CCSD(T)//ωB97X-D3(BJ) gives the gas-phase dissociation SnMe3Br → SnMe2Br + CH3 (remark: not checked against measurements) a bond dissociation energy at 0 K of 2.96 eV.
HSE06 on r²SCAN geometries gives an O atom (bonded to 2 In, 1 Ga and 1 Zn; 3.45 Å from the defect) at an O vacancy (charge 0; the missing O was bonded to 1 In and 3 Zn; nearest metals In at 1.6 Å, Zn at 1.8 Å, Zn at 2.2 Å, Zn at 2.6 Å and In at 3.2 Å) in amorphous InGaZnO4 (remark: such values missed their lab check; a learned potential made the glass) a quadrupole coupling C_Q of ¹⁷O of -2.32 MHz.
HSE06 (partly with r²SCAN force constants) + T-matrix and Boltzmann transport gives substitutional magnesium on the aluminum site in zinc blende aluminum antimonide (1×10²⁰ cm⁻³ of defects in the -1 charge state, neglecting phonon-carrier scattering) (remark: the same calculation in r2SCAN missed its lab check on dopants that give free carriers; the defect's scattering is probably a little low) a lattice thermal conductivity at 200 K of 51.8 W/(m K), a lattice thermal conductivity at 400 K of 29.2 W/(m K) and a lattice thermal conductivity at 600 K of 20.0 W/(m K).
HISS predicts that missing O atom with Se added, near the boundary of amorphous Al₂O₃ on amorphous InGaZnO₄ (0.6 Å deep in a-Al₂O₃, measured from interface 1) (remark: one site in one model; the passivant doesn't stay bonded at the defect; includes a wider rearrangement of the stack; its depth differs with its charge; the same calculation in HSE06 missed its lab check) has a transition level above valence band of amorphous InGaZnO4 (+4/+2) of 2.09 eV.
PBE0-D3(BJ)//ωB97X-D3(BJ) gives the gas-phase ion-pair formation e⁻ + GaH3(SMe2) → GaH2(SMe2)⁺ + H⁻ + e⁻ (remark: not checked against measurements) a thermochemical threshold energy at 0 K of 8.31 eV.
r²SCAN+rVV10 gives wurtzite Al0.67Sc0.33N with Gd on 2.08% of the cation sites (stress-free, one quasi-random Al31Sc16GdN48 cell, single domain) (remark: not checked against measurements) a piezoelectric constant e33 of 2.54 C/m², a piezoelectric constant e31 of -0.72 C/m², a piezoelectric constant e15 of -0.26 C/m² and a piezoelectric constant e31,f of a clamped film of -2.38 C/m².
r²SCAN+rVV10 gives the etch step (*O)3Si(SH) + HF(g) + H2O(g) → (*O)3SiF + H2O(g) + H2S(g) (HF replacing SH, with H2O as the proton's relay) on α-cristobalite SiO2(101) with 4.9 single silanols per nm² (1.63 nm² cell) a length of the new Si-F bond in the product of 1.58 Å.
ωB97M-V//ωB97X-D3(BJ) gives gaseous Si2Me6 (name: hexamethyldisilane) (remark: not checked against measurements) a vertical ionization energy of 8.66 eV and an adiabatic ionization energy of 7.79 eV.